Calculated properties

## Na3VSe4 (space group I-43m)
r2SCAN results
net spin moment: 0.00 μ_B/atom

## orthorhombic RbTaB2O6 (space group #31)
HSE06+D3 results
net spin moment: 0.00 μ_B/atom

## tetragonal PrFeSi (space group #129)
r2SCAN results
remark: 4f moments left out
net spin moment: 0.00 μ_B/atom

## hexagonal Fe3InGe2 (space group #191)
r2SCAN results
net spin moment: 0.00 μ_B/atom

## orthorhombic HfWO4 (space group #65)
r²SCAN+rVV10 results
remark: the magnetic order is undecided
net spin moment: 0.33 μ_B/atom

## CaBiTaO5 (space group Pbca)
HSE06 results
net spin moment: 0.00 μ_B/atom

## theta-Al2O3
r²SCAN+rVV10 results
net spin moment: 0.00 μ_B/atom

## MgZn3Ga2 (space group Immm)
r²SCAN+rVV10 results
net spin moment: 0.00 μ_B/atom

## Cr3Si-type Mo3Os
r2SCAN results
net spin moment: 0.00 μ_B/atom

## triclinic CsKGeS2 (space group #2)
r²SCAN+rVV10 results
net spin moment: 0.00 μ_B/atom

## tetragonal YRh2Sn (space group #139)
r2SCAN results
net spin moment: 0.00 μ_B/atom

## triclinic FeSb3C8N8H20F24 (space group #1)
HSE06+D3 results
remark: the magnetic order is undecided
net spin moment: 0.05 μ_B/atom

## Na2HgSnTe4 (space group I-4)
r²SCAN+rVV10 results
net spin moment: 0.00 μ_B/atom

## orthorhombic Ba2Si5N8 (space group #31)
r²SCAN+rVV10 results
net spin moment: 0.00 μ_B/atom

## rhombohedral Ti5C3Se2 (space group #166)
r2SCAN results
net spin moment: 0.00 μ_B/atom

## Ti2Ni2Ga (space group P42/mnm)
r2SCAN results
net spin moment: 0.00 μ_B/atom

## CaGa2 (space group P63/mmc)
r2SCAN results
net spin moment: 0.00 μ_B/atom

## rhombohedral Rb2Ca(CO3)2 (space group #166)
r²SCAN+rVV10 results
net spin moment: 0.00 μ_B/atom

## Na2Pb(BO3)2 (space group R-3)
r2SCAN results
net spin moment: 0.00 μ_B/atom

## cubic Mg3HgTe4 (space group #215)
r2SCAN results
net spin moment: 0.00 μ_B/atom

## tetragonal ZnPt(CN)4 (space group #132)
r2SCAN results
net spin moment: 0.00 μ_B/atom

## monoclinic Bi2MoO6 (space group #12)
r²SCAN+rVV10 results
net spin moment: 0.00 μ_B/atom

## tetragonal Cu16Cd7PtO32 (space group #82)
r²SCAN+U results
net spin moment: 0.00 μ_B/atom

## rhombohedral Sc4HfN4 (space group #166)
PBEsol results
net spin moment: 0.00 μ_B/atom

## CaPtSi3 (space group I4mm)
r2SCAN results
net spin moment: 0.00 μ_B/atom

## monoclinic Ag2CdSiTeS3 (space group #8)
r²SCAN+rVV10 results
net spin moment: 0.00 μ_B/atom

## tetragonal LaRuGa3 (space group #107)
r²SCAN+rVV10 results
net spin moment: 0.00 μ_B/atom

## rhombohedral ZrTi7V16O56 (space group #148)
r2SCAN results
net spin moment: 0.00 μ_B/atom

## cubic AgS2 (space group #205)
r2SCAN results
net spin moment: 0.00 μ_B/atom

## trigonal Tl2WO4 (space group #164)
r2SCAN results
net spin moment: 0.00 μ_B/atom

## tetragonal Zr5TaSi4 (space group #127)
r2SCAN results
net spin moment: 0.00 μ_B/atom

## rhombohedral ZnAlAsS (space group #160)
HSE06 results
net spin moment: 0.00 μ_B/atom